First-principles data

r2SCAN+rVV10 run on holmium yttrium indium telluride Ho3YIn4Te8 in R-3m, no. 166 finished: N(E_F) including spin-orbit coupling = 0.02 per eV per atom
r2SCAN+rVV10 run on BiAgTeSe in P63mc, no. 186 finished: V_zz(Te) = -1.71 ×10²¹ V/m², (V_xx − V_yy)/V_zz at the Te site = 0.00, V_zz(Se) = -2.68 ×10²¹ V/m², (V_xx − V_yy)/V_zz at the Se site = 0.00